Computed values

[r2SCAN+rVV10] Ba2SrAlO (P4/mmm): E_f = -1.3 eV atom⁻¹